Calculations on monoclinic RhSi₃P₃ (P2₁) with r2SCAN yield an electron Frohlich coupling of 0.153, an electron polaron binding of 6.6 meV, an electron polaron mass of 0.66 m_e, a hole Frohlich coupling of 0.192, a hole polaron binding of 8.2 meV and a hole polaron mass of 0.99 m_e.
With r2SCAN+rVV10 and r2SCAN, we obtain for monoclinic Bi₂ZnO₄ (C2/m) an electron Frohlich coupling of 2.28, an electron polaron binding of 101 meV, an electron polaron mass of 0.83 m_e, a hole Frohlich coupling of 3.60, a hole polaron binding of 162 meV and a hole polaron mass of 3.1 m_e.
Calculations on orthorhombic RbCuO₂ (Cmcm) with r2SCAN yield an electron Frohlich coupling of 4.56, an electron polaron binding of 139 meV, a hole Frohlich coupling of 6.45 and a mean longitudinal polar phonon of 30 meV.
With r2SCAN, we obtain for Lu2Ti2O7 (P21) an electron Frohlich coupling of 5.76, a hole Frohlich coupling of 4.38, a hole polaron binding of 356 meV and a mean longitudinal polar phonon of 75 meV.
Calculations on GeAs4Se8 (F-43m) with r2SCAN+rVV10 and r2SCAN yield an electron Frohlich coupling of 0.441, an electron polaron binding of 9.2 meV, an electron polaron mass of 0.20 m_e, a hole Frohlich coupling of 0.805, a hole polaron binding of 17 meV and a hole polaron mass of 0.68 m_e.
With r2SCAN, we obtain for orthorhombic ordered Cd₀.₅Zn₀.₅S (Pna2₁) an electron Frohlich coupling of 0.570, an electron polaron binding of 22 meV, an electron polaron mass of 0.20 m_e, a hole Frohlich coupling of 1.28, a hole polaron binding of 50 meV and a hole polaron mass of 1.3 m_e.
Calculations on MgZn4O5 (P3m1) with r2SCAN yield an electron Frohlich coupling of 0.955, an electron polaron binding of 70 meV, an electron polaron mass of 0.32 m_e and a mean longitudinal polar phonon of 72 meV.
With r2SCAN, we obtain for trigonal CaZn₇O₈ (P3m1) an electron Frohlich coupling of 0.878, an electron polaron binding of 61 meV, an electron polaron mass of 0.27 m_e, a hole Frohlich coupling of 2.68, a hole polaron binding of 191 meV and a hole polaron mass of 4.2 m_e.
With r2SCAN+rVV10 and r2SCAN, we obtain for orthorhombic Sr₃CaSb₂S (Immm) an electron Frohlich coupling of 1.85, an electron polaron binding of 28 meV, an electron polaron mass of 0.45 m_e, a hole Frohlich coupling of 2.71, a hole polaron binding of 41 meV and a mean longitudinal polar phonon of 15 meV.
Calculations on monoclinic CaAgScSe₃ (P2₁/m) with r2SCAN yield an electron Frohlich coupling of 1.27, an electron polaron binding of 37 meV, an electron polaron mass of 0.68 m_e, a hole Frohlich coupling of 1.29, a hole polaron binding of 37 meV and a hole polaron mass of 0.61 m_e.
Calculations on monoclinic Sr₂BiInO₆ (P2₁/c) with r2SCAN yield an electron Frohlich coupling of 1.79, an electron polaron binding of 96 meV, an electron polaron mass of 0.74 m_e, a hole Frohlich coupling of 3.96, a hole polaron binding of 220 meV and a hole polaron mass of 6.4 m_e.
With r2SCAN, we obtain for monoclinic Ca₂CdTeO₆ (P2₁/c) an electron Frohlich coupling of 2.07, an electron polaron binding of 119 meV, an electron polaron mass of 0.65 m_e and a mean longitudinal polar phonon of 56 meV.
Calculations on MgAs2Se4 (R-3m) with r2SCAN+rVV10 and r2SCAN yield an electron Frohlich coupling of 0.617, an electron polaron binding of 14 meV, an electron polaron mass of 0.19 m_e, a hole Frohlich coupling of 1.64, a hole polaron binding of 40 meV and a hole polaron mass of 1.8 m_e.
Calculations on orthorhombic Mg₂VN₃ (Cmc2₁) with r2SCAN yield an electron Frohlich coupling of 1.37, an electron polaron binding of 127 meV, an electron polaron mass of 1.8 m_e, a hole Frohlich coupling of 1.71, a hole polaron binding of 159 meV and a hole polaron mass of 3.0 m_e.
Calculations on monoclinic TiSn₉O₂₀ (C2/m) with r2SCAN yield an electron Frohlich coupling of 1.18, an electron polaron binding of 87 meV, an electron polaron mass of 0.33 m_e, a hole Frohlich coupling of 2.84, a hole polaron binding of 215 meV and a hole polaron mass of 2.8 m_e.
With r2SCAN, we obtain for rhombohedral Sr₃DyRhO₆ (R3̄c) an electron Frohlich coupling of 5.50 and a mean longitudinal polar phonon of 52 meV.
With r2SCAN, we obtain for tetragonal ordered ZnTe₀.₂Se₀.₈ (I4̄m2) an electron Frohlich coupling of 0.349, an electron polaron binding of 10 meV, an electron polaron mass of 0.13 m_e, a hole Frohlich coupling of 0.766, a hole polaron binding of 23 meV and a hole polaron mass of 0.54 m_e.
With r2SCAN, we obtain for monoclinic Ag₂Zn₃F₈ (C2/m) an electron Frohlich coupling of 3.52, an electron polaron binding of 142 meV, an electron polaron mass of 1.1 m_e and a mean longitudinal polar phonon of 38 meV.
With r2SCAN, we obtain for monoclinic NaHSeO₄ (P2₁/c) an electron Frohlich coupling of 2.95, an electron polaron binding of 152 meV, an electron polaron mass of 1.2 m_e, a hole Frohlich coupling of 12.1 and a mean longitudinal polar phonon of 49 meV.
Calculations on monoclinic C₆H₅O₃PSn (Cc) with r2SCAN+rVV10 and r2SCAN yield an electron Frohlich coupling of 3.57, an electron polaron binding of 158 meV, an electron polaron mass of 6.1 m_e and a mean longitudinal polar phonon of 42 meV.
With r2SCAN, we obtain for triclinic Ba₃Ge₂B₆O₁₆ (P1̄) an electron Frohlich coupling of 3.17, an electron polaron binding of 177 meV, an electron polaron mass of 1.3 m_e, a hole Frohlich coupling of 9.54 and a mean longitudinal polar phonon of 53 meV.
Calculations on orthorhombic Cs₂S₂ (Immm) with r2SCAN+rVV10 and r2SCAN yield an electron Frohlich coupling of 2.91, an electron polaron binding of 61 meV, an electron polaron mass of 1.2 m_e, a hole Frohlich coupling of 4.51, a hole polaron binding of 98 meV and a hole polaron mass of 4.9 m_e.
Calculations on zinc-blende MgSe with r2SCAN+rVV10 and r2SCAN yield an electron Frohlich coupling of 0.697, an electron polaron binding of 30 meV, an electron polaron mass of 0.24 m_e, a hole Frohlich coupling of 1.82, a hole polaron binding of 80 meV and a hole polaron mass of 2.1 m_e.
With r2SCAN, we obtain for rhombohedral Li₂Ta₄O₁₁ (R3̄c) an electron Frohlich coupling of 3.24, an electron polaron binding of 264 meV, an electron polaron mass of 3.1 m_e and a mean longitudinal polar phonon of 78 meV.